Calculated properties

Q: What does optB88-vdW give for the (100) surface of Zr4IrGa (I422) (13.2 Å film) (remark: doubtful: it includes the strain energy of another functional's geometry)?
A: The surface energy is 2.1 J/m².

Task: estimate the PBEsol result for CuRu6Ta5 (#71).
Answer: volume 15 Å³/atom

Q: What does r2SCAN+D3(BJ)-ATM give for NaLiTa2S4 (P-3m1)?
A: The formation energy from the elements is -1.5 eV/atom.

Q: What does r2SCAN give for an O-on-N substitution (O_{N}) (next to 4 In) in AlGaIn4N6 (#146) (substitution level 1/12)?
A: The cell parameter a is 5.902 angstrom, the lattice constant c is 16.71 angstrom, the mean distance between the dopant and its 4 nearest neighbours is 2.163 angstrom and the atomic volume change ΔΩ/Ω0 is 0.757 %.

Q: What does MS0 give for Ni3Pd2Pt2Fe3 (#99)?
A: The density of states N(E) averaged over approximately EF ± 0.4 eV is 0.693 states/eV per atom, the spin polarization around the Fermi energy is -45.70 % and the maximum site-projected spin moment is 3.150 μ_B.

Q: What does HSE06 give for N substituting for P in NiAs-type AlP (P63/mmc) (1 in 24) (remark: doubtful: it includes the strain energy of another functional's geometry)?
A: The ΔE_sub is 0.1 eV.

Task: estimate the HSE06 result for the Zn4Ni5Ir(101) surface (#123) (film thickness 5.2 Å) (remark: doubtful: the cells may differ in a second way, such as a distortion that only some of them made, so their differences needn't come from the stated change).
Answer: vacuum work function 4.4 eV

Task: estimate the HSE06 result for a P-on-As substitution (P_{As}) in Ni5SiAs (#123) (substitution level 1/4).
Answer: density of states N(E) averaged over approximately EF ± 0.4 eV 0.380 states/eV per atom

Task: estimate the HISS result for the NiPt2Fe3(110) surface (#123) (film thickness 3.7 Å) (remark: doubtful).
Answer: spin polarization around the Fermi energy -10.24 %

Q: What does LDA give for the (100) surface of Ti2Co2Al (P4/mbm) (10.1 Å film)?
A: The vacuum work function is 3.9 eV.

Task: estimate the HSE06 result for a freestanding sheet of TiHf2S5Se.
Answer: conduction band minimum below the vacuum level 5.2 eV

Q: What does r2SCAN give for Zn2MgSrSi2 (#164)?
A: The cell parameter a is 4.199 angstrom, the lattice constant c is 7.908 angstrom, the density is 4.109 g/cc, the average nearest-neighbor distance is 2.645 angstrom and the minimum distance between any two atoms is 2.437 angstrom.